Calculations on PtNO2F6 [Cmmm, no. 65] (uniaxial strain ∥ [010]: -1.6%) with HSE06+D3(BJ) yield a net moment of 0.10 μB per atom. With r²SCAN, we obtain for Ag2MnSiSe4 [I-4, no. 82] (in the unit cell of Na2MnSiSe4) a net moment of 0.00 μB per atom.